Pt6RuNi (C2/m) by r2SCAN with spin–orbit coupling => Ni orbital moment for magnetization along [0.44 0 1] 0.021 Bohr magnetons, Ru orbital moment for magnetization along [0.44 0 1] 0.088 Bohr magnetons, m_orb(Ni) for M ∥ b 0.015 Bohr magnetons, m_orb(Ru) for M ∥ b 0.081 Bohr magnetons
PdMnNiS4 (Imma) by r2SCAN with spin–orbit coupling => local orbital moment on Ni for spin quantisation along the c axis 0.030 Bohr magnetons, local orbital moment on Mn for spin quantisation along the c axis 0.007 Bohr magnetons, local orbital moment on Pd for spin quantisation along the c axis 0.002 Bohr magnetons, nickel orbital moment m_orb for S ∥ a 0.021 Bohr magnetons, manganese orbital moment m_orb for S ∥ a 0.005 Bohr magnetons
PtNi6Fe (P-6m2) by r2SCAN with spin–orbit coupling => local orbital moment on Fe for spin quantisation along the c axis 0.052 Bohr magnetons, local orbital moment on Pt for spin quantisation along the c axis 0.119 Bohr magnetons
MnAuZn4 (P6/mmm) by r2SCAN with spin–orbit coupling => local orbital moment on Mn for spin quantisation along the c axis 0.012 Bohr magnetons, manganese orbital moment m_orb for S ∥ a 0.007 Bohr magnetons
CoMoZr2 (P4/mmm) by r2SCAN with spin–orbit coupling => local orbital moment on Zr for spin quantisation along the c axis -0.007 Bohr magnetons, zirconium orbital moment m_orb for S ∥ a -0.009 Bohr magnetons
AlFe9La2 (Cmmm) by r2SCAN with spin–orbit coupling => m_orb(La) for M ∥ b -0.014 Bohr magnetons, m_orb(Al) for M ∥ b -0.004 Bohr magnetons, lanthanum orbital moment m_orb for S ∥ a -0.016 Bohr magnetons, aluminum orbital moment m_orb for S ∥ a -0.003 Bohr magnetons
MnNa2Ge2Se6 (I4/mcm) by r2SCAN with spin–orbit coupling => local orbital moment on Mn for spin quantisation along the c axis 0.011 Bohr magnetons, manganese orbital moment m_orb for S ∥ a 0.014 Bohr magnetons
Zn4CuMn (P4/mmm) by r2SCAN with spin–orbit coupling => local orbital moment on Mn for spin quantisation along the c axis 0.008 Bohr magnetons, manganese orbital moment m_orb for S ∥ a 0.008 Bohr magnetons
Pd2CoSc8 (C2/m) by r2SCAN with spin–orbit coupling => Co orbital moment for magnetization along [1 0 0.18] 0.044 Bohr magnetons
ZnFe14Ge (Cmmm) by r2SCAN with spin–orbit coupling => local orbital moment on Zn for spin quantisation along the c axis -0.003 Bohr magnetons, m_orb(Zn) for M ∥ b -0.003 Bohr magnetons
Hf2Fe2Co5 (Fmmm) by r2SCAN with spin–orbit coupling => hafnium orbital moment m_orb for S ∥ a -0.038 Bohr magnetons
Co9CeGe4 (I4/mcm) by r2SCAN with spin–orbit coupling => local orbital moment on Ce for spin quantisation along the c axis -0.308 Bohr magnetons, cerium orbital moment m_orb for S ∥ a -0.361 Bohr magnetons